At the HSE06 + spin-orbit coupling level, holes in MgHgTe2 (space group P-4m2) shows a Seebeck coefficient at 600 K (doping 1e+18 per cm³) of 579 μV/K, a Seebeck coefficient at 600 K (doping 1e+19 per cm³) of 383 μV/K, a Seebeck coefficient at 600 K (doping 1e+20 per cm³) of 198 μV/K and a Seebeck coefficient at 600 K (doping 1e+21 per cm³) of 71 μV/K.